Task: estimate the PET-OMAD-S (machine-learned potential) result for AsHgI3Zn2 (Pm, No. 6).
Answer: ΘD (elastic) 128.7 K

Q: What does PBEsol give for AlPtNiZn (I-4m2)?
A: The ΘD (elastic) is 355.4 K.

Task: estimate the PBEsol result for CGe3HfSi2Ta (Cm, No. 8).
Answer: ΘD (elastic) 251.8 K

Task: estimate the HSE06 result for NbCuIn2 (P4/mmm).
Answer: ΘD (elastic) 342.4 K

Task: estimate the PBEsol result for copper aluminum ditelluride (R-3m, No. 166).
Answer: ΘD (elastic) 260.9 K
When CuAlTe2 (chalcopyrite, I-42d) is measured, the Debye temperature is 303 K.

Q: What does PBEsol give for GeN4PbSi (Imma, No. 74)?
A: The ΘD (elastic) is 600.3 K.

Q: What does PBEsol give for AuCuGa2S4 (I-4, No. 82)?
A: The ΘD (elastic) is 268.9 K.

Task: estimate the PBEsol result for TaTiMo2P4 (Pmm2).
Answer: ΘD (elastic) 562.0 K

Q: What does PET-OMAD-S (machine-learned potential) give for Al3As2GaP2 (Pmm2, No. 25)?
A: The ΘD (elastic) is 399.3 K.

Task: estimate the PBEsol result for Rh5Al3 (Cmmm).
Answer: ΘD (elastic) 428.3 K

Task: estimate the PBEsol result for Cs3RbS2 (P-4m2, No. 115).
Answer: ΘD (elastic) 129.0 K

Q: What does PBEsol give for GeSn10C (P3m1)?
A: The ΘD (elastic) is 198.2 K.